First-principles data

Calculations on hydrogen diffusing interstitially in Ta4N5 (space group I4/m) (highest saddle point on the [001] migration path, H adjacent to 1 N) with r2SCAN yield a closest H-N contact of 1.12 angstrom, a distance from H to the nearest ideal N lattice site of 0.92 angstrom and a hydrogen hopping distance of 2.43 angstrom.